At the r2SCAN on r2SCAN+rVV10 geometries level, the reaction Si-CH3 + H2S → Si-SH + CH4 of one molecule with one Si-CH3 bond in a-SiC:H with 42 at.% H (modeled as Si₄₀C₄₄H₆₀) (for cleavage of one typical Si–C bond of length 1.88 Å, Si center bound to 4 C, departing C bound to 3 H and 1 Si, angles at C of 106°, 108° and 120° to the bond) (remark: barely checked against measurements; the glass is a bond-switching model; probably about 0.2 eV too low, to judge by coupled cluster on molecules) shows a barrier height ΔE‡ relative to the infinitely separated molecule and glass of 2.53 eV and an activation energy Ea from the lowest-energy pre-reaction state at the bond of 1.70 eV.
At the rev-vdW-DF2 on r2SCAN+rVV10 geometries level, the reaction Ca-O + H2 → Ca-H + H-O of one molecule with one Ca-O bond in CaMgSi₂O₆ glass (one scissile bond of 2.31 Å picked for a low-energy TS, attacked Ca centre bearing 6 O, departing O bearing 1 Si and 2 Ca at 108° and 132° to the scissile bond) (remark: barely checked against measurements; a learned potential made the glass; other bonds change too; probably about 0.2 eV too low, to judge by coupled cluster on molecules; the search is unsure in glasses with a metal; the attacked bond doesn't fully break) shows a barrier height ΔE‡ relative to the infinitely separated molecule and glass of 0.99 eV and an activation energy Ea from the lowest-energy pre-reaction state at the bond of 0.94 eV.
At the rev-vdW-DF2//r2SCAN+rVV10 level, the etch step (*N)TiF3 + HCl(g) → *NH + TiClF3(g) (HCl breaking the last Ti-N back bond; once the site has reacted with 2 HF; Ti in place of the reacting Si atom; the site also has a dative bond to *NH; the site also has a dative bond to *NH2) on β-Si₃N₄(0001) with 6.0 × 10¹⁴ NH₂/cm² and 6.0 × 10¹⁴ NH/cm² (supercell cross-section 1.50 nm²) (remark: r2SCAN+rVV10 missed its lab check on barriers; a higher saddle may lie on the way; a lower path may exist; the reference surface relaxed to a lower form) shows a barrier height relative to the separated reactants of 2.88 eV and a backward barrier from the surface-bound products of 3.06 eV.
According to r2SCAN on r2SCAN+rVV10 geometries, the reaction Sn-O + H2O → Sn-OH + H-O of one molecule with one Sn-O bond in ZnSnO₃ glass (search over bonds of this kind, lowest result) (remark: barely checked against measurements; a learned potential made the glass; probably about 0.2 eV too low, to judge by coupled cluster on molecules; the search is unsure in glasses with a metal; the molecule may have easier ways to react; the attacked bond doesn't fully break) has a barrier height ΔE‡ relative to the infinitely separated molecule and glass of 0.51 eV.
At the r2SCAN+rVV10 level, the reaction Si-O + CH3OH → Si-OCH3 + H-O of one molecule with one Si-O bond in phosphosilicate glass with one P to eight Si (modelled as Si32P4O74) (at one 1.62 Å bond picked as typical, with the attacked Si bonded to 4 O, and the leaving O to 2 Si at an angle of 131° to the bond) (remark: barely checked against measurements; the glass is a bond-switching model; probably about 0.2 eV too low, to judge by coupled cluster on molecules) shows a barrier height ΔE‡ relative to the infinitely separated molecule and glass of 1.74 eV and an activation energy Ea from the lowest-energy pre-reaction state at the bond of 2.12 eV.
According to rev-vdW-DF2 on r2SCAN+rVV10 geometries, the reaction Al-O + H2 → Al-H + H-O of one molecule with one Al-O bond in LaAlO₃ glass (local environment of one typical 1.78 Å bond: 4 O around the attacked Al, 2 Al and 1 La around the leaving O, whose remaining bonds make 114° and 122° with that bond) (remark: barely checked against measurements; a learned potential made the glass; other bonds change too; probably about 0.2 eV too low, to judge by coupled cluster on molecules; the search is unsure in glasses with a metal) has a barrier height ΔE‡ relative to the infinitely separated molecule and glass of 2.12 eV.
According to RPBE//r2SCAN+rVV10, the etch step Cl(g) → Cl (on its neighbour Si), with none of the surface's bonds parted (the first reaction of Cl• near the C-Si back bond of (*Si)2(*SiCl)CCl; C in place of the reacting Si atom) on Si(100)-(2×1) surface with every surface dimer terminated by one Cl per atom (1.18 nm^2 surface supercell) (remark: r2SCAN+rVV10 missed its lab check on barriers; another bond may react more easily; its electronic state is in doubt; semilocal DFT tends to lower or remove radicals' barriers; the etchant has already bound at the start; the saddle may be that of another motion; without the halogen atom's spin-orbit coupling) has a TS energy relative to separated reactants of -0.73 eV.
According to r2SCAN on r2SCAN+rVV10 geometries, the reaction La-O + NH3 → La-NH2 + H-O of one molecule with one La-O bond in La₂Si₂O₇ glass (mean from a sample of 3 typical bonds) (remark: barely checked against measurements; a learned potential made the glass; probably about 0.2 eV too low, to judge by coupled cluster on molecules; the search is unsure in glasses with a metal; at some sites the attacked bond doesn't fully break; a higher saddle may lie on the way; at some sites it includes a lasting rearrangement of the glass; at some sites a higher saddle may lie on the way) has a barrier height ΔE‡ relative to the infinitely separated molecule and glass of 1.89 eV.
At the PBE0-D3(BJ) on r2SCAN+rVV10 geometries level, the reaction Si-N + HCl → Si-Cl + H-N of one molecule with one Si-N bond in Si₂N₂O glass (search over bonds of this kind, lowest result) (remark: barely checked against measurements; a learned potential made the glass; probably about 0.2 eV too low, to judge by coupled cluster on molecules; the molecule may have easier ways to react; the attacked bond doesn't fully break) shows a barrier height ΔE‡ relative to the infinitely separated molecule and glass of 0.34 eV.
According to PBE0-D3(BJ) on r2SCAN+rVV10 geometries, the reaction Ge-Ge + H2 → Ge-H + H-Ge of one molecule with one Ge-Ge bond in GeSe glass (scission of a representative 2.55 Å Ge–Ge bond, attacked end attached to 2 Se and 2 Ge, leaving end to 3 Se and 1 Ge at 105°, 115° and 132° relative to the scissile bond) (remark: barely checked against measurements; a learned potential made the glass; other bonds change too; probably about 0.2 eV too low, to judge by coupled cluster on molecules; includes a lasting rearrangement of the glass; a higher saddle may lie on the way) has a barrier height ΔE‡ relative to the infinitely separated molecule and glass of 1.71 eV.
According to PBE0-D3(BJ) on r2SCAN+rVV10 geometries, the reaction Nb-O + H2 → Nb-H + H-O of one molecule with one Nb-O bond in Nb₂O₅ glass (search over bonds of this kind, lowest result) (remark: barely checked against measurements; a learned potential made the glass; probably about 0.2 eV too low, to judge by coupled cluster on molecules; the search is unsure in glasses with a metal; reducing the cations instead may be far more favourable; the attacked bond doesn't fully break) has a barrier height ΔE‡ relative to the infinitely separated molecule and glass of 0.66 eV.
According to HSE06-D3(BJ)//r2SCAN+rVV10, the ligand transfer F* + AlCl(CH3)2 → CH3* + AlFCl(CH3), which hands CH3 to a top Ti atom (originally bonded to 4 O and 2 F) on fluorinated anatase TiO₂(101), with 10.3 F per nm² (1.16 nm^2 surface supercell) (remark: r2SCAN+rVV10 missed its lab check on barriers; a higher saddle may lie on the way; the path was followed in a higher electronic state) has a TS energy relative to separated reactants of -0.25 eV and a backward barrier from the adsorbed product state of 0.59 eV.
According to rev-vdW-DF2 on r2SCAN+rVV10 geometries, the reaction W-O + NH3 → W-NH2 + H-O of one molecule with one W-O bond in WO₃ glass (mean from a sample of 3 typical bonds) (remark: barely checked against measurements; a learned potential made the glass; its cells are open ones, with large voids; probably about 0.2 eV too low, to judge by coupled cluster on molecules; the search is unsure in glasses with a metal; at some sites the attacked bond doesn't fully break) has a barrier height ΔE‡ relative to the infinitely separated molecule and glass of 0.73 eV.
According to PBE0-D3(BJ) on r2SCAN+rVV10 geometries, the reaction Si-O + H2S → Si-SH + H-O of one molecule with one Si-O bond in BPSG (Si₂₈B₆P₄O₇₅ model, Si:B:P = 14:3:2) (single 1.62 Å bond picked for low TS energy, attacked Si 4-fold coordinated by O, leaving O 2-fold coordinated by Si, bond angle at that O 144°) (remark: barely checked against measurements; the glass is a bond-switching model; probably about 0.2 eV too low, to judge by coupled cluster on molecules) has a barrier height ΔE‡ relative to the infinitely separated molecule and glass of 1.12 eV and an activation energy Ea from the lowest-energy pre-reaction state at the bond of 1.44 eV.
According to PBE0-D3(BJ) on r2SCAN+rVV10 geometries, the reaction B-O + H2 → B-H + H-O of one molecule with one B-O bond in borosilicate glass with four B to 15 Si (modelled as Si30B8O72) (at one 1.38 Å bond picked for a low product, with the attacked B bonded to 3 O, and the leaving O to 2 B at an angle of 130° to the bond) (remark: barely checked against measurements; the glass is a bond-switching model; probably about 0.2 eV too low, to judge by coupled cluster on molecules) has a barrier height ΔE‡ relative to the infinitely separated molecule and glass of 1.85 eV and an activation energy Ea from the lowest-energy pre-reaction state at the bond of 1.97 eV.
At the r2SCAN on r2SCAN+rVV10 geometries level, the reaction Si-O + CH3OH → Si-OCH3 + H-O of one molecule with one Si-O bond in HfSiO₄ glass (one site chosen for a low-lying TS, bond length 1.62 Å, attacked Si neighbors: 4 O, leaving O neighbors: 1 Si + 2 Hf, angles to the bond: 93°, 171°) (remark: barely checked against measurements; a learned potential made the glass; other bonds change too; probably about 0.2 eV too low, to judge by coupled cluster on molecules; the search is unsure in glasses with a metal; the highest of 2 saddles; the attacked bond doesn't fully break; a higher saddle may lie on the way) shows a barrier height ΔE‡ relative to the infinitely separated molecule and glass of 1.04 eV.
At the rev-vdW-DF2 on r2SCAN+rVV10 geometries level, the reaction Si-C + HBr → Si-Br + H-C of one molecule with one Si-C bond in H-free a-SiO_xC_y with 9 at.% C (cell composition Si₄₂C₁₀O₆₄) (Si–C 1.85 Å, one bond taken as typical, target Si linked to 3 O and 1 C, outgoing C linked to 4 Si at 106°/114°/122° to the bond) (remark: barely checked against measurements; the glass is a bond-switching model; probably about 0.2 eV too low, to judge by coupled cluster on molecules; the highest of 3 saddles; a higher saddle may lie on the way; the search may have missed a lower form) shows a barrier height ΔE‡ relative to the infinitely separated molecule and glass of 2.62 eV and an activation energy Ea from the lowest-energy pre-reaction state at the bond of 3.05 eV.
According to rev-vdW-DF2 on r2SCAN+rVV10 geometries, the reaction Si-C + H2 → Si-H + H-C of one molecule with one Si-C bond in amorphous SiCN:H dielectric whose H atomic fraction is 21% (represented by Si₄₆N₃₂C₂₆H₂₈) (for a single 1.9 Å bond selected for a low-lying final state, target Si attached to 2 N and 2 C, leaving C 3-fold coordinated by Si at 110° and 117° to the bond) (remark: barely checked against measurements; the glass is a bond-switching model; other bonds change too; this glass's gap and easiest reactions may be those of defects; probably about 0.2 eV too low, to judge by coupled cluster on molecules) has a barrier height ΔE‡ relative to the infinitely separated molecule and glass of 2.42 eV and an activation energy Ea from the lowest-energy pre-reaction state at the bond of 1.63 eV.
According to PBE0-D3(BJ) on r2SCAN+rVV10 geometries, the reaction Ti-O + NH3 → Ti-NH2 + H-O of one molecule with one Ti-O bond in TiSi₂O₆ glass (for one representative 1.93 Å Ti–O bond, attacked Ti coordinated by 5 O, leaving O by 3 Ti, at 92° and 128° to the breaking bond) (remark: barely checked against measurements; a learned potential made the glass; other bonds change too; probably about 0.2 eV too low, to judge by coupled cluster on molecules; the search is unsure in glasses with a metal) has a barrier height ΔE‡ relative to the infinitely separated molecule and glass of 0.92 eV.
At the r2SCAN+rVV10 level, the reaction Si-N + HCl → Si-Cl + H-N of one molecule with one Si-N bond in Si₄O₅N₂ glass (single 1.62 Å bond picked for low TS energy, attacked Si 4-fold coordinated by N, leaving N 2-fold coordinated by Si, bond angle at that N 142°) (remark: barely checked against measurements; a learned potential made the glass; probably about 0.2 eV too low, to judge by coupled cluster on molecules; the attacked bond doesn't fully break) shows a barrier height ΔE‡ relative to the infinitely separated molecule and glass of -0.41 eV.
At the r2SCAN+rVV10 level, the reaction Si-N + H2S → Si-SH + H-N of one molecule with one Si-N bond in non-crystalline SiOCN with 11 atom % H (represented by Si₄₀O₄₀N₁₈C₁₀H₁₄) (at one 1.74 Å bond picked for a low transition state, with the attacked Si bonded to 1 O, 1 N and 2 C, and the leaving N to 1 H and 2 Si at angles of 113° and 121° to the bond) (remark: barely checked against measurements; the glass is a bond-switching model; probably about 0.2 eV too low, to judge by coupled cluster on molecules; the attacked bond doesn't fully break) shows a barrier height ΔE‡ relative to the infinitely separated molecule and glass of 0.33 eV and an activation energy Ea from the lowest-energy pre-reaction state at the bond of 0.76 eV.
At the r2SCAN+rVV10 level, the reaction Si-O + CH3OH → Si-OCH3 + H-O of one molecule with one Si-O bond in amorphous SiO₂ with one OH group per six Si atoms (Si₃₆O₇₅H₆ model) (search over bonds of this kind, lowest result) (remark: barely checked against measurements; the glass is a bond-switching model; probably about 0.2 eV too low, to judge by coupled cluster on molecules) shows a barrier height ΔE‡ relative to the infinitely separated molecule and glass of 0.10 eV.
According to r2SCAN on r2SCAN+rVV10 geometries, the reaction Si-C + CH3OH → Si-OCH3 + H-C of one molecule with one Si-C bond in organosilicate glass (SiCOH) with CH2 as a quarter of its bridges (modelled as Si32C16O48H32) (at one 1.86 Å bond picked for a low transition state, with the attacked Si bonded to 3 O and 1 C, and the leaving C to 2 H and 2 Si at angles of 108°, 111° and 114° to the bond) (remark: barely checked against measurements; the glass is a bond-switching model; probably about 0.2 eV too low, to judge by coupled cluster on molecules) has a barrier height ΔE‡ relative to the infinitely separated molecule and glass of 1.77 eV and an activation energy Ea from the lowest-energy pre-reaction state at the bond of 1.93 eV.
At the RPBE//r2SCAN+rVV10 level, the reaction AsH2C(CH3)3(g) → AsHC(CH3)3* + H* (dissociative adsorption) at the two atoms of one dimer (bare As and bare As) on clean GaAs(001) with the β2(2×4) reconstruction (at a top dimer, A_cell = 2.55 nm²) (remark: r2SCAN+rVV10 missed its lab check on barriers; a higher saddle may lie on the way) shows a transition state energy with respect to the isolated reactants of 2.03 eV and an Ea,rev of 0.45 eV.
At the r2SCAN on r2SCAN+rVV10 geometries level, the reaction Si-Si + HCl → Si-Cl + H-Si of one molecule with one Si-Si bond in hydrogenated amorphous silicon, with 10% H (modelled as H12Si108) (at one 2.29 Å bond picked as typical, with the attacked Si bonded to 1 H and 3 Si, and the leaving Si to 4 Si at angles of 103°, 113° and 123° to the bond) (remark: barely checked against measurements; a learned potential made the glass; some cells of the glass have a lower form; probably about 0.2 eV too low, to judge by coupled cluster on molecules; the attacked bond doesn't fully break) shows a barrier height ΔE‡ relative to the infinitely separated molecule and glass of 1.36 eV.
According to RPBE//r2SCAN+rVV10, the reaction O-H* + InMe3 → O-InMe2* + CH4 (first ligand exchange) on hydroxylated monoclinic-phase ZrO₂(1̄11) slab with 2.3 on-top OH, 2.3 bridging OH and 2.3 H₂O per nm² (periodic surface cell, 1.33 nm²) (remark: r2SCAN+rVV10 missed its lab check on barriers) has a transition state energy with respect to the isolated reactants of 0.82 eV and a backward barrier from the adsorbed products of 2.05 eV.
At the r2SCAN+rVV10 level, the reaction O-H* + MgCp2 → O-Mg(C5H5)* + CpH (first ligand exchange) on hydroxylated monoclinic-phase HfO₂(1̄11) slab with 2.3 on-top OH, 2.3 bridging OH and 2.3 H₂O per nm² (periodic surface cell, 1.31 nm²) (remark: this method missed its lab check on barriers; a higher saddle may lie on the way) shows a transition state energy with respect to the isolated reactants of -0.91 eV and a backward barrier from the adsorbed products of 0.77 eV.
At the RPBE//r2SCAN+rVV10 level, the etch step (*CH2)SiF3 + HF(g) + NH3(g) → *CH3 + NH3(g) + SiF4(g) (HF breaking the last Si-C back bond, with NH3 as the proton's relay) on hydroxylated α-cristobalite SiO₂(101) (4.9 OH/nm², single silanols) (supercell cross-section 1.63 nm²) (remark: r2SCAN+rVV10 missed its lab check on barriers; a barrierless path may exist; a higher saddle may lie on the way; the saddle covers only a later part of the step) shows a barrier height relative to the separated reactants of 0.62 eV.
At the rev-vdW-DF2 on r2SCAN+rVV10 geometries level, the reaction Si-O + CH3OH → Si-OCH3 + H-O of one molecule with one Si-O bond in porous OSG (SiCOH) network of composition Si₂₇C₁₈O₄₅H₅₄ with three Si atoms for every two methyl groups (mean from a sample of 3 typical bonds) (remark: barely checked against measurements; the glass is a bond-switching model; probably about 0.2 eV too low, to judge by coupled cluster on molecules) shows a barrier height ΔE‡ relative to the infinitely separated molecule and glass of 1.31 eV and an activation energy Ea from the lowest-energy pre-reaction state at the bond of 1.72 eV.
According to rev-vdW-DF2 on r2SCAN+rVV10 geometries, the reaction Y-O + NH3 → Y-NH2 + H-O of one molecule with one Y-O bond in Y₂O₃ glass (at one representative 2.21 Å Y–O bond, attacked Y coordinated by 6 O, leaving O by 4 Y at 94°, 106° and 132° to that bond) (remark: barely checked against measurements; a learned potential made the glass; other bonds change too; probably about 0.2 eV too low, to judge by coupled cluster on molecules; the search is unsure in glasses with a metal; the highest of 2 saddles; the attacked bond doesn't fully break; includes a lasting rearrangement of the glass) has a barrier height ΔE‡ relative to the infinitely separated molecule and glass of 2.05 eV.
According to PBE0-D3(BJ) on r2SCAN+rVV10 geometries, the reaction Na-O + H2 → Na-H + H-O of one molecule with one Na-O bond in amorphous Na2Si2O5 (lowest found in a search over such bonds) (remark: barely checked against measurements; a learned potential made the glass; probably about 0.2 eV too low, to judge by coupled cluster on molecules; the search is unsure in glasses with a metal; the attacked bond doesn't fully break) has a barrier height ΔE‡ relative to the infinitely separated molecule and glass of 0.83 eV.
At the rev-vdW-DF2 on r2SCAN+rVV10 geometries level, the reaction Zr-O + H2 → Zr-H + H-O of one molecule with one Zr-O bond in Zr₂Al₂O₇ glass (for cleavage of one 2 Å bond chosen for its low final-state energy, with attack on Zr bound to 6 O and the leaving O bridging 3 Zr at 103° and 126° to the cleaved bond) (remark: barely checked against measurements; a learned potential made the glass; other bonds change too; probably about 0.2 eV too low, to judge by coupled cluster on molecules; the search is unsure in glasses with a metal; the attacked bond doesn't fully break) shows a barrier height ΔE‡ relative to the infinitely separated molecule and glass of 1.28 eV.